Cu3Pd3In2SnSb (Pm)
functional: BEEF-vdW
density of states within about 0.2 eV of the Fermi level: 0.294 states/eV per atom

Cd<sub>2</sub>Zr<sub>3</sub>O<sub>8</sub> (C2/m)
functional: SevenNet-l3i5 (machine-learned potential)
volume: 14.8 Å³/atom

RuO<sub>4</sub> (ruthenium tetraoxide) (C2/c), at a pressure of 1.5 GPa
functional: HSE06+D3
volume: 14.7 Å³/atom

Co<sub>2</sub>PdPtNi<sub>5</sub> (P1)
functional: EAM (force field)
volume: 11.7 Å³/atom

LaPdSb<sub>2</sub> (P4/nmm)
functional: HSE12
calculated band gap: 0.00 eV

Co<sub>4</sub>Ag<sub>3</sub> (R-3m), constrained to the Co<sub>4</sub>Cu<sub>3</sub> lattice
functional: r²SCAN
density of states within about 0.2 eV of the Fermi level: 0.416 states/eV per atom
spin polarisation near the Fermi level: -45.16 %
largest spin moment on one atom: 1.805 μB

Zr3NiGe2Si2 (Pmm2)
functional: vdW-DF2
density of states within about 0.2 eV of the Fermi level: 0.394 states/eV per atom

VMn<sub>2</sub>Si (P4/mmm), +3% (001) biaxial strain
functional: LDA
density of states within about 0.2 eV of the Fermi level: 0.880 states/eV per atom
mean Fermi velocity: 2.375 10⁵ m/s
spin polarisation near the Fermi level: -32.20 %
largest spin moment on one atom: 0.434 μB

HfZr<sub>2</sub>TiTe<sub>8</sub> (P2/m)
functional: rVV10
remark: without LO-TO splitting
top optical phonon: 222 cm-1

Sn<sub>6</sub>SiC (P3m1)
functional: GFN1-xTB (tight binding)
volume: 26.4 Å³/atom

WMo<sub>2</sub>S<sub>2</sub>Se<sub>2</sub>Te<sub>2</sub> (P3m1), ordered, space group P3m1, 4% unlike pairs
functional: sX-LDA
remark: doubtful: it includes the strain energy of another functional's geometry
energy relative to the P3m1 order with 0% unlike pairs: -2.093 meV/atom

Be<sub>2</sub>Zn<sub>5</sub>S<sub>5</sub>Se<sub>2</sub> (R3m)
functional: PBEsol
hole mass (harmonic mean over directions): 0.390 m_e

CoPtPdCu (P4mm), parallel spins
functional: rev-vdW-DF2
density of states within about 0.4 eV of the Fermi level: 0.917 states/eV per atom
spin polarisation near the Fermi level: -48.97 %
largest spin moment on one atom: 1.930 μB

RbNiO<sub>6</sub>I (P312), at a pressure of 6 GPa
functional: r²SCAN
volume: 14.0 Å³/atom

UPtGa<sub>5</sub> (P4/mmm)
functional: MS0
energy of formation: -0.45 eV/atom

CaCoNiSn2 (I-4m2)
functional: LDA
orbital moment of the most magnetic element: 0.061 μB
Poisson's ratio (Hill average): 0.401
longitudinal speed of sound in a polycrystal: 4.034 km/s
transverse speed of sound in a polycrystal: 1.643 km/s
elastic Debye temperature: 207.8 K

KO (Cmce), +0.75% uniaxial strain along [100]
functional: mBJ
calculated smallest direct gap: 5.838 eV

SnCd<sub>4</sub>Se<sub>2</sub>Te<sub>3</sub> (R3m)
functional: PET-MAD-S 1.6 (machine-learned potential)
shear modulus (Hill average): 24.10 GPa
Young's modulus (Hill average): 62.65 GPa
elastic constant C11: 83.18 GPa
elastic constant C12: 36.63 GPa
elastic constant C13: 37.02 GPa
elastic constant C33: 81.81 GPa

CaCdTi4O8 (Amm2)
functional: r2SCAN+D3(BJ)
volume: 10.5 Å³/atom

Sr<sub>2</sub>PdAl (R3m)
functional: N12
energy of formation: -0.36 eV/atom

C<sub>2</sub>H<sub>8</sub>Cl<sub>2</sub>N<sub>4</sub>O<sub>2</sub>Zn (P-1)
functional: HSE06+D3
mean electron mass: 0.64 m_e

MnGe<sub>2</sub>SeTe<sub>2</sub> (Immm)
functional: PET-OMat-S (machine-learned potential)
remark: not the ground state
lowest optical phonon at the zone centre (negative if imaginary): -94.27 cm⁻¹

CdSc2SiO6 (R3), on the lattice of CdIn2SiO6
functional: r²SCAN
remark: doubtful
hole mass (harmonic mean over directions): 3.642 m_e

Ag<sub>5</sub>Pd<sub>5</sub>Sn<sub>2</sub> (Pmmm), ordered, space group Pmmm, 33% unlike pairs
functional: r²SCAN
density of states within about 0.4 eV of the Fermi level: 0.327 states/eV per atom
energy relative to the Pmmm order with 67% unlike pairs: 19.97 meV/atom